First-principles data

CaNbO4 [P-1]
functional: MACE-MPA-0 (machine-learned potential)
enthalpy of formation: -2.7 eV per atom

tin niobium molybdenum sulfide SnNb2MoS8 [P3m1, no. 156], neutral sulfur vacancy defect (site 7 of 8), 36-atom cell, from the pure elements
functional: rVV10
E_form: 3.1 eV

silver copper tin antimonide Ag11CuSn3Sb [Pmm2, no. 25], neutral silver vacancy defect (site 6 of 6), 32-atom cell
functional: DFT-LDA
density of states within about 0.4 eV of the Fermi energy: 0.284 states/eV per atom

Pt-Ga-Cu compound Pt8GaCu7 [C2/m, no. 12], middle pair
functional: PET-OMAD-S (machine-learned potential)
remark: doubtful: the cell, or its vacuum, may be too small for this result
pair binding energy (negative = bound): 0.021 eV